CaHOF in R3m, +0.8% equibiaxial strain in (0001) / r²SCAN / total (electronic + ionic) dielectric constant: 5.2
Li<sub>2</sub>GeMoN<sub>4</sub> in I-4, -1% equibiaxial strain in (001) / HSE / lattice strain Δd/d<sub>0</sub> of the (001) planes: 0.933 %